Within HSE06 on r2SCAN geometries, an O atom (neighbours Ga at 1.80 Å (which has 4 O), Ga at 1.91 Å (5 O), In at 2.18 Å (5 O); 1.93 Å from the defect) at an O vacancy (charge +2; the missing O was bonded to 1 In, 2 Ga and 1 Zn; nearest metals Ga at 2.1 Å, In at 2.2 Å, Ga at 2.3 Å, Zn at 2.4 Å and Ga at 3.6 Å) in a-InGaZnO4 model prepared by cooling at 270 K/ps (remark: such values missed their lab check; a learned potential made the glass) is found to have a NQCC C_Q for ¹⁷O of 6.23 MHz and a quadrupolar asymmetry of 0.11.